DFT results

Within HSE06 on r2SCAN geometries, a Zn atom (neighbours O at 1.98, 2.07 and 2.14 Å; H at 1.86 Å; nearest metal Ga at 2.50 Å; 1.41 Å from the defect) at an O vacancy holding one H (charge -1; as H on metal; the missing O was bonded to 1 In, 1 Ga and 2 Zn; nearest metals Zn at 1.4 Å, Ga at 1.6 Å, Zn at 2.3 Å, In at 2.4 Å and Ga at 3.4 Å) in amorphous oxide with a metal composition of In:Ga:Zn = 1:3:2 (remark: such values missed their lab check; a learned potential made the glass; it may ionize in a larger cell; metals trap two of the electrons, and in HSE06 such forms are almost never as stable as charge +1; the sign means little, as η is near 1) is found to have a QCC C_Q for Zn-67 of 11.5 MHz and an electric field gradient asymmetry parameter of 1. HBr-adsorbed anatase TiO2(101) (2.6 HBr/nm², initially bare) (in-plane supercell area: 1.16 nm2) was studied in r2SCAN+rVV10, where its pre-modification mean Bader charge of surface Ti that becomes bonded to 1 added Br equals 2.30 e, its q_Ti from Bader analysis, averaged over surface Ti with 1 bonded added Br, after modification equals 2.31 e, its initial mean bond distance to back-bonded O neighbors, intact bonds, for surface Ti that takes up 1 added Br equals 1.912 angstrom and its mean interatomic distance along intact Ti–O back bonds in the modified surface, for surface Ti binding 1 added Br equals 1.966 angstrom. the reactant complex of the gas-phase abstraction Al(CH3CH(CH3)O)(CH3)2 + CH3 → Al(CH3C(CH3)O)(CH3)2 + CH4 (in the doublet electronic state) was studied in r2SCAN-D4//ωB97X-D3(BJ) (remark: not checked against measurements), where its enthalpy change from the free reactants at 298 K equals -29.7 kJ mol⁻¹. Within transition-state theory on optB88-vdW//r2SCAN+rVV10, the reaction BuPO3H2 → C4H10O3P* + H* (by C-H scission; BuPO3H2 = butylphosphonic acid) on clean Pt(111) (1.07 nm² surface unit cell, gas-phase pressure of 10 Pa) (remark: r2SCAN+rVV10 missed its lab check on sticking probabilities; assumes that the H is carried off; its electronic state is in doubt; with estimated vibrations) is found to have a log10 of the site-normalised net rate (s⁻¹) at 150 °C, parallel reactions not considered of 0.7, a log10 of the site-normalised net rate (s⁻¹) at 250 °C, parallel reactions not considered of 1.5, a log10 of the site-normalised net rate (s⁻¹) at 350 °C, parallel reactions not considered of 0.8 and a log10 of the site-normalised net rate (s⁻¹) at 450 °C, parallel reactions not considered of 0.4. Within optB88-vdW//rev-vdW-DF2, the Zn(C2H5)2F/Mo(110) adsorption system (remark: the same calculation in rev-vdW-DF2 missed its lab check; a bond is so stretched that an adsorbate may be little more than its pieces; some starts fell apart, so it may be short-lived) is found to have a formation energy (reference phases: Zn(s), CH4(g), HF(g), H2(g)) of 0.86 eV. Within HSE06 on r2SCAN geometries, a Zn atom (bonded to 4 O; 2.46 Å from the defect) at interstitial H (charge -1; as a hydroxyl; nearest metals Zn at 2.3 Å, Zn at 2.5 Å, In at 2.6 Å, In at 2.6 Å and Ga at 3.0 Å) in a-InGaZnO4 obtained at a quenching rate of 3 K ps⁻¹ (remark: such values missed their lab check; a learned potential made the glass; it may ionize in a larger cell; metals trap two of the electrons, and in HSE06 such forms are almost never as stable as charge +1) is found to have a QCC C_Q for Zn-67 of -23.6 MHz. Within r2SCAN+rVV10 with HSE06 band edges, Ar at an interstitial site in alpha-GeTe in R3m (best-case growth conditions for incorporation, μ_Ar = 0 eV with the elemental standard state as zero) (remark: a lower state may be missing; the defect may not keep this charge in a larger cell; not checked against measurements) is found to have a formation energy at the VBM for charge state +1 of 3.05 eV. Within DFT-r2SCAN, polar orthorhombic (Pca21) Hf0.5Zr0.5O2 with Al on 6.25% of the cation sites and compensating vacancies on 1.56% of the O sites ((111) film at 0% biaxial strain, one quasi-random Hf15Zr15Al2O63 cell, single domain, axis 1 the long one and 3 along the polarization as counted from fluorite) (remark: not checked against measurements) is found to have a d33,eff of a clamped film along the film normal of -3.42 pm/V. an untwisted (0°) bilayer of SnS2 atop GaSe with the bottom-to-top stacking sequence AbbA CaB (stacking listed bottom to top, anions in uppercase, layers strained to a common in-plane lattice constant) was studied in rev-vdW-DF2 (remark: not checked against measurements), where its computed VBM–CBM gap equals 0.48 eV. Within ωB97M-V//ωB97X-D3(BJ), the gas-phase dissociative ionization e⁻ + WOCl4(NCMe) → WOCl4 + MeCN⁺ + 2 e⁻ (NCMe: acetonitrile) (remark: not checked against measurements) is found to have a thermochemical threshold at 0 K of 12.57 eV. the reaction RhF6(g) → RhF5(g) + F(g) was studied in ωB97M-V//ωB97X-D3(BJ) (remark: not checked against measurements; far from the other functionals), where its bond dissociation energy D_0 equals 1.60 eV. Within PBEsol on rescaled r2SCAN geometries, an unsupported (111) film with a thickness of 1.89 nm, made of cubic Al3Sc in Pm-3m (thickness: 8 atomic layers, adsorbate: N (ordered, top side only), coverage: 3.5 atoms/nm²) (remark: this method missed its lab check on elements' work functions) is found to have an average work function of the top and bottom surfaces of 4.54 eV. Within rev-vdW-DF2, the reaction Al(N(CH3)2)3* + Co(tmeda)Cl2* → Al(N(CH3)2)3Cl* + Co(tmeda)Cl* on Al/Co-terminated CoAl(110) (tmeda: tetramethylethylenediamine) (remark: this method puts whole depositions too far uphill) is found to have an energy of reaction with all species adsorbed separately of -0.40 eV. One impact of a neutral 25 eV He atom on clean W(100) (incident along the normal, on a line that passes 1.87 Å from W at the top and 0.60 Å from W 1.5 Å below the top, slab at 0 K, at the moment of the greatest force on the projectile) was studied in r2SCAN+rVV10 on r2SCAN geometries (remark: not checked against measurements; one trajectory, not a mean), where its E_pot relative to the resting slab plus the isolated projectile equals 17.50 eV. Within B2GP-PLYP-D3(BJ)//ωB97X-D3(BJ), the gas-phase dissociative electron attachment e⁻ + MgCl(OMe) → MgCl⁻ + OCH3 (remark: not checked against measurements) is found to have a thermochemical threshold at 0 K of 2.55 eV. The reaction Si-O + H2O → Si-OH + H-O of one molecule with one Si-O bond in BSG oxide with a 4:15 B-to-Si atomic ratio (simulation cell Si30B8O72) (transition state for one 1.62 Å Si–O bond chosen for a low TS energy, attacked Si bonded to 4 O, leaving O bonded to 2 Si with a bond angle of 149°) was studied in r2SCAN+rVV10 (remark: the glass is a bond-switching model), where its Bader effective charge of the Si being attacked equals 3.27 e, its Bader charge of the leaving oxygen equals -1.55 e, its Bader charge on the O atom of the molecule equals -1.39 e and its Bader charge on the transferred H atom equals 0.66 e.